Computed values

[the learned potential PET-MAD, at its own relaxed structure and not DFT's] cubic Ir4AcNa (F-43m): volume V after geometry optimisation with a machine-learned force field = 18.60 Å³ per atom, formation energy from a machine learning potential at its own optimized geometries = -0.220 eV per atom, energy relative to competing phases from a machine-learning potential at its own optimized geometries = 44 meV per atom
[the learned potential PET-MAD, at its own relaxed structure and not DFT's] Y2PtTe2 (R-3m): volume V after geometry optimisation with a machine-learned force field = 31.53 Å³ per atom, formation energy from a machine learning potential at its own optimized geometries = -1.268 eV per atom, energy relative to competing phases from a machine-learning potential at its own optimized geometries = 307 meV per atom